Simulation summary

Ag3Cd2BiO6 in C2/m, #12, sulfur dopant on an oxygen site (site 2 of 2), 1 in 18
functional: DFT-LDA
remark: doubtful: the average over energy may be far from the value at the Fermi level itself, and can even change the other way
average DOS within approximately ±0.4 eV of the Fermi level: 0.274 states/eV per atom